Compound & Symmetry & Case & Functional & Average in-plane normal stress (+ tensile, − compressive) [GPa] \\
\hline
Sc$_{4}$InN$_{5}$ & R-3m & (0001) biaxial strain, ε$_{∥}$ = +3%, ε$_{⊥}$ = 0 & PBEsol & 13.76 \\
arsenopyrite (FeAsS) & - & (100) in-plane biaxial strain of -3% & LDA & -15.95 \\